Calculations on Co(CO)4 adsorbed on the CO-precovered (3.4 nm⁻²), Co/Si-terminated CoSi(100) surface (1.17 nm² cell) with rev-vdW-DF2 (remark: this method missed its lab check on clean surfaces; it may split as it lands) yield an adsorbate binding energy (negative = attractive) of -2.72 eV.
Calculations on C on Zn's site in MgZn7Se8 in F-43m (an ordered alloy, on the 24g site with 4 Se neighbours at a mean 2.46 Å, in the growth that favours it most, with chemical potentials relative to the elements of 0 eV for C and -1.67 eV for Zn) with r2SCAN with HSE06 band edges (remark: not checked against measurements) yield a ΔE_f(q = +2) with the Fermi energy at the VBM of 3.13 eV, a ΔE_f(q = +1) with the Fermi energy at the VBM of 3.79 eV, a ΔE_f(q = 0) with the Fermi energy at the VBM of 5.08 eV, a ΔE_f(q = -1) with the Fermi energy at the VBM of 6.92 eV, a ΔE_f(q = -2) with the Fermi energy at the VBM of 9.91 eV and a formation energy with the Fermi level at midgap of 5.04 eV.
Calculations on a palladium-on-titanium substitution in rutile TiO2 (charge +1, spin 1/2, about C1 symmetry, nucleus: O with 3 Ti at 1.92 to 2.03 Å, 2.74 Å from the atom with the most spin, mean of 2 alike) with r2SCAN on HSE06 geometries (remark: a lower, rearranged state exists) yield a C_Q(¹⁷O) of 1.44 MHz and an integrated spin magnetization in the atom's Voronoi volume of 0.035 electrons.
Calculations on a surface Hf atom (bonded to 6 O, and to N of the adsorbate; 3.2 Å below the adsorbate-free surface's top heavy atom) beside intact adsorbed HNEt2 on amorphous HfO2 with 6.7 OH groups/nm² (coverage 0.84 per nm²) with PBEsol ΔSCF on r2SCAN+rVV10 geometries (remark: its lab check passed, but had no case like this; one small patch, and a learned potential made the glass; less sure for a transition metal in a compound) yield a hafnium 4f7/2 core-electron binding energy shift (ΔCEBE) from the same level in the substrate of 0.18 eV.
With LAK on r2SCAN geometries, we obtain for an O atom (bonded to 1 Ga and 2 Zn; 3.35 Å from the defect) at interstitial H (charge -1; as H on metal; nearest metals Zn at 1.6 Å, Zn at 2.0 Å, Zn at 3.2 Å, Ga at 3.2 Å and Zn at 3.5 Å) in a-Ga-Zn-O (cation ratio Ga:Zn = 1:1) (remark: such values missed their lab check; a learned potential made the glass; usually not the lowest form at this charge; the sign means little, as η is near 1) a nuclear quadrupole coupling constant C_Q of ¹⁷O of -2.70 MHz.
Calculations on a Cl atom (bonded to W) of intact adsorbed WCl5 on clean c-TaN(100) with a distorted structure (coverage 0.65 per nm²) with RPBE ΔSCF on r2SCAN+rVV10 geometries (remark: not checked against measurements; the thin slab distorts; the surface is metastable, as it has a lower form; the slab is probably too thin, so it may be 0.4 eV off) yield a Cl 2p3/2 binding energy shift relative to Cl bonded to H in gas-phase HCl (work function of the adsorbate-free surface added) of -6.46 eV.
With transition-state theory on r2SCAN+rVV10, we obtain for the reaction Si-O + HCl → Si-Cl + H-O of one molecule with one Si-O bond in amorphous SiO2 (low density) (at one 1.62 Å bond picked as typical, with the attacked Si bonded to 4 O, and the leaving O to 2 Si at an angle of 123° to the bond) (remark: not checked against measurements; the glass is a bond-switching model; rough, as the saddle's unstable mode wasn't resolved; no tunnelling or back reaction) a log10 of the pre-exponential factor in s⁻¹ at 900 °C, including the zero-point contribution of 10.7.
With LAK on r2SCAN geometries, we obtain for an In atom (bonded to 4 O and 1 H; to 5 O without the defect; 1.99 Å from the defect) at an O vacancy with one H 3.7 Å away (charge -1; as H on metal; the missing O was bonded to 3 In; the metals nearest to the vacant site are In at 1.9 Å, In at 2.0 Å, In at 2.4 Å, In at 2.7 Å and Zn at 4.0 Å) in amorphous In-Zn oxide (In:Zn = 5:1) (remark: such values missed their lab check, which had only other elements; a learned potential made the glass; the structure isn't a minimum in HSE06; it may ionize in a larger cell; metals trap two of the electrons, and in HSE06 such forms are almost never as stable as charge +1) a ¹¹⁵In quadrupole coupling C_Q (eQV_zz/h) of 188 MHz.
With DFT-r2SCAN, we obtain for an ordered alloy formed by replacing 1 out of every 16 Ru atoms with Pb in Ru in P63/mmc, #194 (neutral Ru15Pb cell of symmetry P-6m2, in tension along [0001], other stresses relaxed) (remark: run without spin, though a magnetic state lies lower at the highest stress) a transverse strain along [2-1-10] at 12.5% tensile strain of -2.4 %, a transverse strain along [2-1-10] at 15% tensile strain of -2.9 % and a transverse strain along [2-1-10] at 17.5% tensile strain of -3.3 %.
Calculations on the gas-phase ligand exchange Pt(CH3)3Cp + Al(CH3)3 → Pt(CH3)4 + Al(CH3)2Cp with PBE0-D3(BJ)//ωB97X-D3(BJ) (remark: not checked against measurements) yield an enthalpy of reaction at 298 K of 119.2 kJ mol⁻¹.
Calculations on S diffusion in bulk Ir with r2SCAN+rVV10 (remark: the same calculation in r2SCAN missed its lab check) yield a substitutional S energy relative to the most stable S site there of 0.00 eV and an energy of substitutional S paired with an Ir-site vacancy, relative to the lowest-energy S state there of 0.90 eV.
Calculations on C on Ga's site with added H near the interface of Al2O3 on GaN(0001) (5.9 Å into the GaN from interface 1, the Ga face, (0001), of GaN against Al2O3) with HISS (remark: one site in one model; shallow levels aren't counted; the passivant doesn't stay bonded at the defect) yield a stable charge state at the VBM of GaN of 2 e and a q (E_F at GaN CBM) of 0.00 e.
Calculations on the reaction Si-C + HBr → Si-Br + H-C of one molecule with one Si-C bond in silicon oxycarbide (amorphous, 9 at% C, 0 at% H, model formula Si42C10O64) (at the bond with the lowest transition state found) with rev-vdW-DF2 on r2SCAN+rVV10 geometries (remark: barely checked against measurements; the glass is a bond-switching model; probably about 0.2 eV too low, to judge by coupled cluster on molecules; the molecule may have easier ways to react) yield an activation energy relative to the molecule's lowest-energy state next to the bond of 1.38 eV.
With HSE06 on r2SCAN geometries, we obtain for an In atom (bonded to 6 O at 2.14 to 2.34 Å) in amorphous oxide with a metal composition of In:Ga:Zn = 3:2:1 (defect-free, quenched sample 6) (remark: such values missed their lab check, which had only other elements; a learned potential made the glass) a ¹¹⁵In quadrupole coupling C_Q (eQV_zz/h) of 151 MHz.
With DFT-PBEsol, we obtain for in-plane Cu diffusion at the Rh(111)/TiN(111) coincidence interface (Ti-terminated TiN) (matched at 16:13 surface cells, rotated by 13.9°, TiN strained by -0.4% and -0.4%) (remark: the same calculation in r2SCAN missed its lab check; an idealized interface; metastable, as the host can rebuild around the defect) an Arrhenius activation energy for diffusion along [-101], including any point-defect formation term of 3.58 eV, an Arrhenius activation energy for diffusion along [1-21], including any point-defect formation term of 3.58 eV, a change in diffusion activation energy from bulk to boundary (direction of lowest activation energy) of -0.21 eV and an activation enthalpy of s·δ·D_gb relative to volume diffusion, lowest-energy direction of -0.39 eV.
Calculations on Ga(C2H5)2(OH) + H2O → Ga(C2H5)(OH)2 + C2H6 (gas-phase protonolysis) with r2SCAN-D4//ωB97X-D3(BJ) yield an enthalpy of reaction at 298 K of -87.1 kJ mol⁻¹.